{"formula": "tetragonal ZrO2", "case": "interstitial Pt atom (Pt_i), chemical potentials referenced to the elemental phases", "xc": "r2SCAN with HSE06 band edges", "remark": "a lower state may be missing; not checked against measurements", "defect formation energy at mid-gap [eV]": 5.52, "favoured charge state with the Fermi energy at the middle of the band gap [e]": 2}